Computed values

compound  space group  system  method  remark  result  measured
In7GaSb8  Pmm2  neutral Sb vacancy (site 2 of 6), 32-atom cell  HSE  -  computed E_gap (HOMO-LUMO) 0.000 eV  -
CaMgCu2P2  P-3m1  (11-20) surface plane, 3.9 Å thin film  LDA  -  valence band maximum below the vacuum level 4.33 eV  -
TiNb3Al8  Cm  -  MACE-MPA-0 (machine-learned potential)  -  atomic volume 16.0 A^3/atom  -
ordered Ge0.5Si5.5C  Cm  neutral vacancy on the silicon sublattice (VSi) (site 11 of 11), 28 atoms per supercell  optB88-vdW  -  N(E) within ~0.4 eV of E_F 0.154 states/eV per atom  -
Y10CdAg  I4/mmm  -  r²SCAN  -  D_calc 5.007 g/cm³; average distance from each atom to its closest neighbor 3.391 angstrom; a-axis length 5.101 angstrom; c 28.28 angstrom; average distance d_avg from Ag to the 8 nearest atoms 3.188 angstrom; average distance d_avg from Cd to the 8 nearest atoms 3.188 angstrom  -
La2CrGa6  Fm-3m  neutral Ga-on-Cr antisite, 36-atom cell  r²SCAN  not the ground state  N(E) within ~0.4 eV of E_F 0.337 states/eV per atom; spin polarization around the Fermi energy 5.09 %; maximum local spin moment 2.708 μB  -
SnGe5Se3Te2S  Cm  -  r²SCAN  doubtful: it includes the strain energy of another functional's geometry  E_form -0.13 eV/atom  -
Y5Sb3  P63/mcm  lutetium at the yttrium position (LuY) (15-fold site), 1 in every 20 substituted  r²SCAN  -  a-axis length 8.970 angstrom; c 6.328 angstrom; average nearest-neighbor distance at the 15-coordinate dopant site 3.623 angstrom; change in cell volume per atom -0.416 %  -
Pd2CuSn  P4/mmm  Pb substituting for Sn, 12.5% Pb  BLYP  -  N(E) within ~0.4 eV of E_F 0.427 states/eV per atom  -
ordered In0.6Al0.4Sb  R3m  tin at the aluminum position (SnAl) (site 2 of 2), 1 in every 8 substituted  LDA  doubtful: it includes the strain energy of another functional's geometry  substitution energy 0.75 eV  -
TlCuBiCl6  C2  (100) surface, 13.8 Å film  GGA-PBEsol  -  valence band maximum below the vacuum level 6.42 eV  -
ordered AlAs0.8Sb0.2  Imm2  neutral interstitial lithium atom (Li_{i}), 30 atoms per supercell  HSE  -  computed largest energy gap near the Fermi level 1.362 eV; computed E_gap (HOMO-LUMO) 0.000 eV  -
Ti4N4SO  Cm  -  r²SCAN  -  E_form -1.75 eV/atom  -
ordered W0.5Mo0.5SSe  C2/m  -  rev-vdW-DF2  doubtful  effective mass of electrons 0.65 m_e  -
Zr4NbCN4  R-3m  neutral antisite carbon on the nitrogen sublattice (CN) (next to 6 Zr), 30 atoms per supercell  HSE12  -  N(E) within ~0.4 eV of E_F 0.237 states/eV per atom  -
Ti3Fe8Al  P3m1  Mg substituting for Ti (next to 1 Al, 12 Fe and 3 Ti), 1 in 9  r²SCAN  doubtful  substitution energy 1.31 eV  -
chalcopyrite CdSnP2  -  bismuth at the phosphorus position (BiP), 1 in every 16 substituted  PBEsol+D3(BJ)  doubtful: it includes the strain energy of another functional's geometry  substitution energy 0.87 eV  -
Mo3Cr  P4/mmm  (110) surface plane, 4.3 Å thin film  HSE  -  work function Φ 4.53 eV  -
LaFe2AsN  Cmcm  -  SCAN  doubtful: it includes the strain energy of another functional's geometry  E_form -0.65 eV/atom  -
Rh2NiSn  Fm-3m  Ag substituting for Rh, 1 in 16  GGA-PBEsol  doubtful: the average over energy may be far from the value at the Fermi level itself, and can even change the other way  spin polarization around the Fermi energy -36.62 %  -
K2SrThSe4  P2/m  chlorine at the selenium position (ClSe) (next to 3 K, 2 Sr and 1 Th), 1 in every 16 substituted  HSE  doubtful: a hybrid seldom loses a moment, so this one has probably kept a false state from its start  computed largest energy gap near the Fermi level 2.808 eV; computed E_gap (HOMO-LUMO) 0.000 eV; net spin magnetisation per cell 0.000 μB; maximum local spin moment 0.000 μB  -
TiMn12  C2/m  neutral vacancy on the manganese sublattice (VMn) (12-fold site), 26 atoms per supercell  GGA-PBEsol  -  average displacement of first-nearest-neighbor atoms away from the defect site -0.040 angstrom; largest displacement magnitude among host-lattice atoms 0.135 angstrom  -
Hf6SnC  R-3  -  PET-OMAD-S (machine-learned potential)  -  atomic volume 19.6 A^3/atom  -
CoPdSi  P4/nmm  -  HSE  -  N(E) within ~0.2 eV of E_F 0.358 states/eV per atom  -
HfZrTi4N6  P3m1  neutral antisite hafnium on the titanium sublattice (HfTi) (site 1 of 4), 48 atoms per supercell  r²SCAN  -  average displacement of first-nearest-neighbor atoms away from the defect site 0.040 angstrom; largest displacement magnitude among host-lattice atoms 0.056 angstrom  -
SiO2  C2/c  V substituting for Si (site 2 of 2), 1 in 18  r²SCAN  -  net spin magnetisation per cell 1 μB; maximum local spin moment 0.790 μB  -
TiVInC  P-3m1  Sn substituting for In, 1 in 8  r2SCAN+rVV10  -  N(E) within ~0.4 eV of E_F 0.521 states/eV per atom  -
chalcopyrite MgGeAs2  -  vanadium at the germanium position, 1 in every 8 substituted  HSE  -  computed largest energy gap near the Fermi level 1.005 eV; computed E_gap (HOMO-LUMO) 1.005 eV; net spin magnetisation per cell 1 μB; maximum local spin moment 1.351 μB  -
TiNbMoCo  F-43m  neutral vacancy on the cobalt sublattice (VCo), 32 atoms per supercell  r²SCAN  doubtful  average displacement of first-nearest-neighbor atoms away from the defect site -0.012 angstrom; largest displacement magnitude among host-lattice atoms 0.025 angstrom  -
alpha-Ti  -  (10-11) surface plane, 19.8 Å thin film  LDA  -  work function Φ 4.20 eV  Ti (P63/mmc): work function 4.1 eV (photoelectric)
Cs2NaTiBr6  -  film, in (110) orientation,, with a thickness of about 8 Å  r²SCAN  -  E_vac − E_CBM 4.04 eV  -
ScHfCo2  P4/mmm  (110) surface plane, 4.4 Å thin film  HSE  -  computed bandgap 0.00 eV  -